First-principles data

Within DFT-r2SCAN, interstitial Co in FeSi-type RuSi (P213) (remark: this charge state isn't settled) is found to have a distance from the Co atom to its nearest neighbour, Si (charge 0) of 2.04 Å.